Computed values

Task: estimate the HISS result for Al_Si near the SiO<sub>2</sub>/Al<sub>0.25</sub>Ga<sub>0.75</sub>N polar-face interfaces (1.7 Å into a-SiO<sub>2</sub> from interface 1, where SiO<sub>2</sub> meets the metal-polar (0001) face of Al<sub>0.25</sub>Ga<sub>0.75</sub>N, site with 4 bonds to O) (remark: one site in one model; involves a charge at which the stack's own anions bond to each other; the same calculation in HSE06 missed its lab check).
Answer: E(+1/0) − E<sub>V</sub>, with E<sub>V</sub> of Al<sub>0.25</sub>Ga<sub>0.75</sub>N 1.06 eV

Task: estimate the r²SCAN result for a nitrogen dangling bond with two Si neighbours and one Al neighbour plus an added F atom, near the interface of Si<sub>3</sub>N<sub>4</sub> grown on the polar faces of Al<sub>0.25</sub>Ga<sub>0.75</sub>N (1.1 Å on the a-Si<sub>3</sub>N<sub>4</sub> side of interface 1, Al<sub>0.25</sub>Ga<sub>0.75</sub>N(0001) metal face) (remark: one site in one model; one charge is only metastable; the glass itself may hold the carrier; a lower structure may be missing; the passivant doesn't stay bonded at the defect; the defect moves or rebonds away from this site; a nearby site is lower; a lower state of another sort isn't counted; the same calculation in HSE06 missed its lab check).
Answer: E(0/-1) − E<sub>V</sub>, with E<sub>V</sub> of Al<sub>0.25</sub>Ga<sub>0.75</sub>N 0.26 eV

Task: estimate the r²SCAN result for an N vacancy near the interface of Al2O3 on Al0.25Ga0.75N(0001) (1.5 Å into the Al0.25Ga0.75N from interface 1, the Ga face, (0001), of Al0.25Ga0.75N against Al2O3) (remark: one site in one model; the defect moves or rebonds away from this site; includes a wider rearrangement of the stack; an unsure charge correction; the same calculation in HSE06 missed its lab check).
Answer: E(+3/+1) − E<sub>V</sub>, with E<sub>V</sub> of Al<sub>0.25</sub>Ga<sub>0.75</sub>N 1.75 eV